Calculated properties

r2SCAN + SOC gives Ba3Si4P6 in P21/m (remark: The undoped crystal's own electrons and holes change the coefficient by 10 μV/K or more up to 10¹⁹ per cm³ at 900 K, and the second set's often at heavier doping and lower temperature too. Those values hang on the gap, and on giving electrons and holes the same relaxation time. r2SCAN usually makes a gap too narrow. HSE06 gives these bands a gap of 1.08 eV) an undoped conductivity σ divided by scattering time τ at 600 K of 0.0053 ×10¹⁸ per Ω m s and an undoped conductivity σ divided by scattering time τ at 900 K of 0.095 ×10¹⁸ per Ω m s.